formula & symmetry & case & expt. & functional & remark & result \\
\hline
HgPb3Sn2Te6 & C2/m & - & - & r2SCAN & - & density of states within about 0.4 eV of the Fermi energy 0.246 states/eV per atom \\
WPtAu & P4/nmm & - & - & WC & - & density of states within about 0.2 eV of the Fermi energy 0.439 states/eV per atom \\
BaKAuF6 & C2 & at the lattice parameters of BaAgAuF6 & - & r2SCAN & - & mean NN distance 2.172 Å; mean K-site bond distance (CN = 4) 2.610 Å \\
VSn & I4/mmm & - & - & HSE06 & - & average volume per atom 18.7 Å^3/atom \\
AlTe & Fm-3m & +1.5% axial strain in the [001] direction & - & HSE06 & - & density of states within about 0.2 eV of the Fermi energy 0.408 states/eV per atom; Fermi velocity averaged over the Fermi surface 10.16 10⁵ m/s; E_strain 1.601 meV per atom; σ (uniaxial, tension positive) 0.707 GPa \\
TiRhAs & F-43m & -1% axial strain in the [111] direction & - & LDA & - & calculated bandgap energy 0.74 eV \\
CaSnSe2 & P4/mmm & - & - & PBEsol & - & second-order elastic constant C44 16.18 GPa; polycrystalline Poisson's ratio ν (Hill average) 0.271; polycrystalline longitudinal sound velocity 4.298 km s⁻¹; isotropic aggregate V_S 2.410 km s⁻¹; elastic-constant Debye temperature T_D 269.9 K \\
Nb8Cu2AlIn & P422 & - & - & HSE06 & - & E_f 0.07 eV per atom \\
Ag2B2TeSe3 & C2 & - & - & PBEsol & doubtful: the cell and its end members may not have kept one structure & mixing enthalpy with respect to I-42d AgBSe2 and I-42d AgBTe2 6.295 meV per atom \\
CaZnLaAg & P4mm & - & - & BEEF-vdW & - & calculated bandgap energy 0.00 eV \\
SrZn2AlSi & C2 & - & - & PBEsol & - & density of states within about 0.4 eV of the Fermi energy 0.237 states/eV per atom \\
LaYZn2In2 & P-3m1 & - & - & HSE06 & - & density of states within about 0.2 eV of the Fermi energy 0.442 states/eV per atom \\
MgCdSe2 & I-42d & - & - & HSE06 & - & calculated E_g^dir 2.539 eV \\
ScPt2Ag & I4/mmm & - & - & HSE06 & - & calculated bandgap energy 0.00 eV \\
BaIr2Cd & R-3m & - & - & rMS-RPBEl & doubtful & Fermi velocity averaged over the Fermi surface 2.651 10⁵ m/s \\
In3AlAsSb3 & P3m1 & - & - & HSE06 & - & E_f -0.24 eV per atom \\
HfSnO4 & Pmmm & - & - & r2SCAN & - & E_f -2.81 eV per atom \\
MoW2Ru9 & P-3m1 & - & - & PET-MAD-S 1.6 (machine-learned potential) & - & second-order elastic constant C44 102.8 GPa; polycrystalline Poisson's ratio ν (Hill average) 0.300; polycrystalline longitudinal sound velocity 5.553 km s⁻¹; isotropic aggregate V_S 2.969 km s⁻¹; elastic-constant Debye temperature T_D 408.9 K \\
6H-SiC & - & - & SiC (3C, F-43m): smallest direct gap 5.8 eV (X5v-X1c critical point transition, assigned with band calculation, reflectivity) & r2SCAN+D4 & - & calculated E_g^dir 3.553 eV \\
W2Si3C5 & P3m1 & - & - & PBEsol & - & second-order elastic constant C33 503.4 GPa; second-order elastic constant C44 79.14 GPa; polycrystalline Poisson's ratio ν (Hill average) 0.280; polycrystalline longitudinal sound velocity 7.213 km s⁻¹; isotropic aggregate V_S 3.985 km s⁻¹; elastic-constant Debye temperature T_D 589.6 K \\
CaAu2InS4 & I-42m & - & - & PBEsol & without LO-TO splitting & highest Γ-point phonon frequency 316 cm^-1 \\
Ta2Nb3Mn & R-3m & - & - & SG4 & - & average volume per atom 16.9 Å^3/atom \\
BiSb3P4Se4 & P1 & - & - & r2SCAN+D3(BJ) & - & E_f -0.02 eV per atom \\
TiTaWRu & P4mm & - & - & PBEsol & - & elastic-constant Debye temperature T_D 358.3 K \\
ScGaO3 & R32 & - & - & HSE06 & doubtful: it includes the strain energy of another functional's geometry & E_f -2.81 eV per atom \\
Mg2Hf2As3P & Pm & - & - & HSE06 & - & average volume per atom 20.1 Å^3/atom \\
CrTe2 & Pa-3 & - & - & LDA & - & density of states within about 0.4 eV of the Fermi energy 0.713 states/eV per atom; near-E_F spin polarization -1.65 %; largest single-site spin moment (m_max) 2.788 μB \\
In3B2As5 & R3m & - & - & r2SCAN & - & E_f 0.08 eV per atom \\
RbSrH2F & P4/mmm & - & - & r2SCAN-L & - & calculated bandgap energy 3.02 eV \\
In3NO3 & R-3m & - & - & PBEsol & doubtful: the gap is so narrow that the bands may be crossed or inverted & calculated bandgap energy 0.12 eV \\
Heusler MnPd2In & - & - & - & HISS & without LO-TO splitting & highest Γ-point phonon frequency 186 cm^-1 \\
Mo2MnVPt4 & Cmmm & - & - & PBEsol & - & average volume per atom 14.3 Å^3/atom \\